Relaxed structures from a DFT study of Sc on Al's site in LaAlO3 (R-3c)

They can include metastable forms and reference structures, such as a clean host or a free molecule. Learned potentials proposed many of the starting structures, and made any amorphous part.

A periodic cell (Al31La32O96Sc, charge +1, net moment 1 μB), relaxed in HSEsol:
160
Lattice="0 0 -12.9794 0 -12.2856 4.3265 -10.6397 6.1428 4.3265" pbc="T T T"
O -1.418 -0.611 -11.897
Al -2.689 -1.48 -10.805
O -1.282 -2.241 -9.831
La -2.675 -4.636 -9.694
O -0.173 -4.634 -9.712
La -5.333 0.005 -9.72
O -2.814 -0.004 -9.714
Al -0.001 -3.095 -8.667
Al -7.973 1.533 -8.652
Al -2.659 -7.68 -8.648
Al -5.322 -3.071 -8.646
La -2.656 -10.723 -7.568
O -1.421 -8.577 -7.555
O -4.069 -8.291 -7.556
La -5.324 -6.146 -7.564
O -2.486 -6.123 -7.6
La 0 -6.142 -7.574
O -4.067 -3.969 -7.568
O -6.72 -3.7 -7.554
O -1.413 -3.682 -7.569
La -7.979 -1.538 -7.565
O -5.162 -1.533 -7.573
La -2.668 -1.531 -7.558
O -6.734 0.638 -7.556
O -1.424 0.629 -7.562
O -9.394 0.929 -7.563
O -4.083 0.92 -7.578
La -10.57 3.073 -7.595
O -7.831 3.084 -7.59
La -5.322 3.061 -7.576
O -9.388 5.254 -7.565
Al -5.317 -9.213 -6.484
Al -0.003 -9.21 -6.488
Al -7.98 -4.6 -6.485
Al -2.659 -4.608 -6.492
Al -10.638 0 -6.483
Al -5.316 0.004 -6.487
Al -0.011 0.005 -6.499
Al -7.986 4.602 -6.485
La -0.005 -12.279 -5.411
O -1.248 -10.13 -5.409
O -3.902 -9.835 -5.402
O -5.506 -7.686 -5.406
La -2.655 -7.687 -5.406
O -0.153 -7.685 -5.391
O -3.901 -5.548 -5.443
O -6.566 -5.22 -5.382
O -1.253 -5.241 -5.407
O -8.174 -3.063 -5.432
La -5.317 -3.068 -5.437
O -2.823 -3.083 -5.396
O -6.559 -0.911 -5.406
O -1.23 -0.931 -5.427
O -9.225 -0.617 -5.411
O -3.881 -0.618 -5.444
La -7.974 1.532 -5.405
O -5.473 1.529 -5.391
O -9.248 3.666 -5.438
Al -2.659 -10.746 -4.318
Al -5.3 -6.171 -4.33
Al -10.636 -6.134 -4.325
Al -8.003 -1.53 -4.341
Al -2.63 -1.511 -4.347
Al -5.322 3.068 -4.321
O -4.057 -7.113 -3.275
O -10.484 -4.597 -3.256
La -8.016 -4.628 -3.252
La -2.587 -4.621 -3.28
O -6.815 -2.466 -3.301
O -4.001 -2.062 -3.268
O -2.454 0.044 -3.276
O -10.509 4.624 -3.314
O -2.477 -9.223 -3.234
La -0.003 -9.21 -3.239
O -6.726 -6.762 -3.218
O -1.4 -6.769 -3.237
O -5.037 -4.702 -3.249
O -1.396 -2.431 -3.233
O -9.42 -2.145 -3.249
O -7.812 0.005 -3.238
La -5.326 0.051 -3.248
O -9.389 2.178 -3.242
O -4.061 2.185 -3.242
O -6.724 2.439 -3.237
La -7.991 4.596 -3.236
Al -2.662 -7.684 -2.167
Al -7.98 1.544 -2.156
Sc -5.313 -3.058 -2.14
O -0.177 -10.754 -1.068
La -2.659 -10.736 -1.087
O -3.92 -8.577 -1.08
O -6.584 -8.332 -1.08
O -1.261 -8.294 -1.069
La -5.342 -6.214 -1.066
O -2.853 -6.127 -1.106
O -1.203 -4.007 -1.058
O -9.23 -3.713 -1.092
La -8.025 -1.514 -1.067
O -0.143 -1.541 -1.064
La -2.595 -1.436 -1.114
O -9.238 0.631 -1.088
O -3.91 0.636 -1.098
La -10.63 3.071 -1.087
O -8.157 3.08 -1.083
O -8.178 -6.186 -1.044
O -6.598 -4.09 -1.013
O -5.57 -1.436 -1.02
O -6.583 0.958 -1.049
O -3.77 -3.575 -0.869
Al -0.002 -9.206 0.003
Al -2.616 -4.68 0.01
Al -8.004 -4.632 0.026
Al -10.635 0 0
Al -5.331 0.034 0.025
Al -7.978 4.606 0
O -1.402 -9.808 1.103
O -5.172 -7.675 1.077
La -2.668 -7.693 1.097
O -6.762 -5.533 1.132
O -1.415 -5.515 1.103
O -9.414 -5.218 1.091
O -4.067 -5.239 1.099
O -7.825 -3.058 1.079
La -5.358 -3.073 1.142
O -2.498 -3.062 1.089
O -9.384 -0.889 1.086
O -4.064 -0.913 1.078
O -6.73 -0.59 1.14
O -10.484 1.547 1.067
La -7.981 1.545 1.086
O -5.131 1.548 1.089
O -6.732 3.693 1.087
O -9.386 3.99 1.084
Al -2.652 -10.73 2.158
Al -5.327 -6.148 2.174
Al -7.985 -1.529 2.175
Al -10.627 3.071 2.163
O -1.249 -11.389 3.238
La -0.003 -9.21 3.241
O -1.25 -7.068 3.237
O -9.23 -6.778 3.223
O -3.915 -6.786 3.249
O -9.243 -2.446 3.234
O -3.919 -2.443 3.235
La -10.615 -0.015 3.247
O -6.559 2.147 3.246
O -9.207 2.443 3.229
La -5.322 -9.203 3.257
O -2.821 -9.219 3.263
O -6.564 -7.061 3.263
La -7.987 -4.608 3.254
O -5.479 -4.61 3.258
O -6.581 -2.177 3.257
O -8.15 -0.012 3.278
La -10.617 -6.13 5.394
O -7.819 -6.138 5.409
O -9.386 -3.979 5.396
O -10.463 -1.52 5.4
La -7.974 -7.674 7.563
O -9.227 -5.514 7.571

A periodic cell (Al31La32O96Sc), relaxed in HSEsol:
160
Lattice="0 0 -12.9794 0 -12.2856 4.3265 -10.6397 6.1428 4.3265" pbc="T T T"
Al -2.656 -1.537 -10.811
O -1.236 -7.069 -9.732
La -2.661 -4.608 -9.732
O -0.184 -4.607 -9.734
O -3.911 -2.443 -9.731
O -1.247 -2.144 -9.714
La -5.319 -0.001 -9.732
O -2.827 0.007 -9.743
La -0.009 -0.003 -9.727
O -6.556 2.144 -9.732
Al -0.001 -3.072 -8.652
Al -2.661 1.535 -8.653
La -2.656 -10.749 -7.568
O -1.437 -8.596 -7.555
O -2.482 -6.135 -7.591
La -0.007 -6.136 -7.578
O -4.073 -3.977 -7.571
O -1.41 -3.691 -7.564
O -5.162 -1.538 -7.571
La -2.661 -1.537 -7.573
O -6.741 0.625 -7.561
O -1.424 0.607 -7.57
O -4.089 0.918 -7.594
La -10.632 3.073 -7.565
O -7.813 3.073 -7.577
La -5.323 3.062 -7.578
O -9.391 5.238 -7.572
Al -0.008 -9.212 -6.491
Al -2.659 -4.612 -6.494
Al -5.317 0.003 -6.494
Al 0 0 -6.489
Al -7.986 4.601 -6.487
O -8.181 -3.056 -5.452
O -3.874 -0.6 -5.453
O -1.243 -10.126 -5.399
O -3.898 -9.822 -5.409
O -5.51 -7.688 -5.414
La -2.654 -7.685 -5.414
O -0.157 -7.677 -5.406
O -3.901 -5.557 -5.45
O -9.229 -5.512 -5.403
O -6.572 -5.223 -5.406
O -1.25 -5.237 -5.406
La -5.32 -3.072 -5.441
O -2.829 -3.081 -5.406
O -6.555 -0.91 -5.403
O -1.225 -0.929 -5.411
O -9.221 -0.597 -5.415
La -7.978 1.54 -5.411
O -5.478 1.536 -5.405
O -9.233 3.674 -5.42
Al -5.312 -6.174 -4.347
Al 0 -6.143 -4.326
Al -8.011 -1.528 -4.347
Al -2.638 -1.513 -4.347
Al -5.32 3.071 -4.326
O -4.064 -7.104 -3.268
O -5.083 -4.696 -3.303
La -8.018 -4.634 -3.253
La -2.619 -4.626 -3.253
O -6.848 -2.466 -3.302
O -9.442 -2.145 -3.271
O -4.035 -2.054 -3.306
La -5.325 0.046 -3.253
O -2.459 0.033 -3.268
O -9.393 2.157 -3.25
O -2.48 -9.231 -3.23
La -0.004 -9.21 -3.241
O -6.736 -6.767 -3.235
O -1.407 -6.777 -3.247
O -10.487 -4.609 -3.244
O -1.415 -2.45 -3.232
O -7.814 0 -3.233
O -4.07 2.17 -3.244
O -6.729 2.44 -3.248
O -10.458 4.607 -3.244
La -7.983 4.598 -3.238
Al -2.658 -7.686 -2.165
Sc -5.32 -3.072 -2.163
Al -7.982 1.543 -2.161
O -0.183 -10.751 -1.081
La -2.658 -10.742 -1.087
O -3.911 -8.583 -1.077
O -6.571 -8.313 -1.081
O -1.248 -8.3 -1.075
O -8.182 -6.176 -1.057
La -5.315 -6.189 -1.072
O -2.826 -6.144 -1.093
O -1.198 -3.998 -1.054
O -9.226 -3.694 -1.093
La -8.022 -1.517 -1.072
La -2.623 -1.509 -1.072
O -0.153 -1.534 -1.081
O -9.233 0.634 -1.079
O -3.904 0.624 -1.09
O -6.577 0.961 -1.058
La -10.637 3.067 -1.084
O -8.16 3.088 -1.096
O -6.606 -4.09 -1.019
O -3.793 -3.677 -1.024
O -5.557 -1.447 -1.023
Al 0 -9.214 0
Al -8.003 -4.63 0.022
Al -2.629 -4.616 0.021
Al -5.328 0.031 0.022
Al 0 0 0.001
Al -7.98 4.607 0.001
O -1.408 -9.817 1.095
O -5.163 -7.679 1.08
La -2.662 -7.683 1.085
O -6.766 -5.543 1.128
O -1.419 -5.546 1.089
O -9.415 -5.214 1.086
O -4.085 -5.233 1.077
O -7.811 -3.062 1.08
La -5.32 -3.072 1.116
O -2.46 -3.087 1.126
O -9.39 -0.906 1.081
O -4.068 -0.921 1.081
O -6.739 -0.586 1.124
O -1.411 -0.631 1.078
O -10.483 1.534 1.081
La -7.986 1.542 1.088
O -5.13 1.545 1.089
O -6.742 3.679 1.083
O -9.398 3.983 1.073
Al -2.654 -10.744 2.162
Al -5.324 -6.146 2.169
Al 0 -6.143 2.164
Al -7.981 -1.531 2.169
Al -10.632 3.069 2.166
Al -5.32 3.071 2.164
O -1.249 -11.381 3.246
La -0.009 -9.216 3.239
O -9.217 -6.75 3.244
O -3.899 -6.768 3.236
La -7.98 -4.606 3.248
O -5.479 -4.605 3.246
O -9.231 -2.452 3.239
O -6.567 -2.166 3.245
O -9.204 2.452 3.23
La -7.985 4.606 3.242
La -5.318 -9.205 3.252
O -2.827 -9.217 3.252
O -6.551 -7.062 3.268
La -10.633 -0.007 3.252
O -8.159 -0.009 3.266
Al -2.661 -7.678 4.326
Al -5.32 -3.072 4.327
Al -7.98 1.535 4.328
O -4.084 -8.287 5.406
La -10.631 -6.141 5.402
O -7.813 -6.15 5.418
La -5.321 -6.142 5.406
O -9.393 -4 5.389
O -6.73 -3.701 5.406
O -10.456 -1.536 5.409
La -7.979 -1.535 5.406
O -9.404 0.926 5.407
Al -7.984 -4.606 6.485
